When γ-MgH2 (space group Pbcn) (+1.6% uniaxial strain along [010]) is calculated with MACE-MPA-0 (machine-learned potential), the elastic strain energy is 0.552 meV atom⁻¹ and the uniaxial stress σ (positive in tension) is 1.088 GPa.

We ran PET-OMat-S (machine-learned potential) on Ti3Cu4 (space group I4/mmm) (-2.4% biaxial strain in the (001) plane) and found that its elastic strain energy is 9.765 meV atom⁻¹ and its direction-averaged in-plane stress σ_ip (positive for tension) is -4.507 GPa.

We ran Stillinger-Weber (force field) on ordered Cd0.75Hg0.25S (space group Amm2, No. 38) (under biaxial strain of +0.75% in the (010) plane) and found that its elastic strain energy is 1.370 meV atom⁻¹ and its direction-averaged in-plane stress σ_ip (positive for tension) is 1.055 GPa.

When MoO3 (space group Cmcm, No. 63) (+1% [010] uniaxial strain, lateral dimensions fixed) is calculated with BEEF-vdW (remark: doubtful: it relaxed to a cell whose proportions differ from the given one's by over 8%), the elastic strain energy is -0.086 meV atom⁻¹ and the uniaxial stress σ (positive in tension) is 0.203 GPa.

We ran DFT-r2SCAN on wolframite-type GaTaO4 (space group P2/c) (+3% biaxial strain in the (001) plane) and found that its elastic strain energy is 20.65 meV atom⁻¹ and its direction-averaged in-plane stress σ_ip (positive for tension) is 9.750 GPa.

When ordered Ba0.25Sr0.75O2 (space group Fmmm, No. 69) (-3% [001] uniaxial strain, lateral dimensions fixed) is calculated with DFT-r2SCAN, the elastic strain energy is 10.81 meV atom⁻¹ and the uniaxial stress σ (positive in tension) is -7.283 GPa.

We ran PET-MAD-S 1.6 (machine-learned potential) on Ge4SPoTe2 (space group Fmm2) (+0.8% biaxial strain in the (001) plane) and found that its elastic strain energy is 0.815 meV atom⁻¹ and its direction-averaged in-plane stress σ_ip (positive for tension) is 0.610 GPa.

We ran DFT-r2SCAN on Au8In (space group I4/mmm, No. 139) (-2.25% [110] uniaxial strain, lateral dimensions fixed) and found that its elastic strain energy is 4.727 meV atom⁻¹ and its uniaxial stress σ (positive in tension) is -3.860 GPa.

We ran DFT-PBEsol on Ga2B3N5 (space group Cm) (+1.5% biaxial strain in the (010) plane, other dimensions held) and found that its elastic strain energy is 7.713 meV atom⁻¹ and its direction-averaged in-plane stress σ_ip (positive for tension) is 10.57 GPa.

When InGa3Al2As2Sb4 (space group P1, No. 1) (+2% [010] uniaxial strain, lateral dimensions fixed) is calculated with DFT-r2SCAN, the elastic strain energy is 3.616 meV atom⁻¹ and the uniaxial stress σ (positive in tension) is 2.107 GPa.

We ran DFT-r2SCAN on HgGeSe (space group Pmn2_1, No. 31) (under biaxial strain of +1.2% in the (001) plane) (remark: doubtful: it relaxed to a cell whose proportions differ from the given one's by over 8%) and found that its elastic strain energy is 0.675 meV atom⁻¹ and its direction-averaged in-plane stress σ_ip (positive for tension) is 0.437 GPa.

When TaPt3 (space group Pm-3m, No. 221) (under biaxial strain of +2% in the (110) plane, other dimensions fixed) is calculated with EAM (force field), the elastic strain energy is 14.21 meV atom⁻¹ and the direction-averaged in-plane stress σ_ip (positive for tension) is 6.668 GPa.

When Hf3ZrPd4Ge4 (space group Pm) (+1% biaxial strain in the (001) plane, other dimensions held) is calculated with DFT-HSE06, the elastic strain energy is 3.845 meV atom⁻¹ and the direction-averaged in-plane stress σ_ip (positive for tension) is 3.562 GPa.

When ordered In0.8Al0.2As (space group Cm, No. 8) (under biaxial strain of -0.75% in the (100) plane) is calculated with MACE-MPA-0 (machine-learned potential), the elastic strain energy is 0.934 meV atom⁻¹ and the direction-averaged in-plane stress σ_ip (positive for tension) is -0.707 GPa.

We ran PET-OMAD-S (machine-learned potential) on Zr2Co3Ni (space group R-3m, No. 166) (under biaxial strain of +1.5% in the (10-10) plane, other dimensions fixed) and found that its elastic strain energy is 7.603 meV atom⁻¹ and its direction-averaged in-plane stress σ_ip (positive for tension) is 5.917 GPa.

When KMnVF6 (space group P312) (-3% biaxial strain in the (0001) plane) is calculated with CHGNet 0.3.0 (machine-learned potential), the elastic strain energy is 4.890 meV atom⁻¹ and the direction-averaged in-plane stress σ_ip (positive for tension) is -1.591 GPa.